Simulation summary

CH2CC adsorbed on Ru(0001) precovered with 3.9 CN per nm², 1.02 nm² cell; rev-vdW-DF2 (remark: the layer rearranges into a higher form than its reference, and a lower one may exist); d_min(C–Ru), adsorbate C to surface Ru 2.00 Å; longest C–C bond in the adsorbed species 1.41 Å; maximum C-H bond length within the adsorbate 1.10 Å